Simulation summary

| Crystal | Space group | System | Theory | Remark | Theoretical width of the largest electronic gap close to EF [eV] | measured |
|---|---|---|---|---|---|---|
| cubic Mg2SiO4 (magnesium orthosilicate) | Fd-3m | Ir on the Mg site, 1 out of 8 | DD-r2SCANH | doubtful | 3.452 | undoped Mg2SiO4 (forsterite, Pnma): optical gap 7.5 eV (single crystal, onset of absorption, possibly excitonic, band gap may be higher, optical transmission) |